First-principles data

Fe replacing Ga, plus added H, near the interface of an amorphous SiO$_2$ layer on amorphous InGaZnO$_4$, d$_{int}$ = 2.6 Å (in a-InGaZnO$_4$, from interface #1) by DFT-HSE06 (remark: one site in one model; not checked against measurements) -> binding energy (positive if bound) relative to interstitial H 6.0 Å into the amorphous InGaZnO4 (Fermi level at mid-gap of amorphous InGaZnO4) 0.07 eV, binding energy (positive if bound) relative to interstitial H 6.0 Å into the amorphous InGaZnO4 (Fermi level at the CBM of amorphous InGaZnO4) 0.07 eV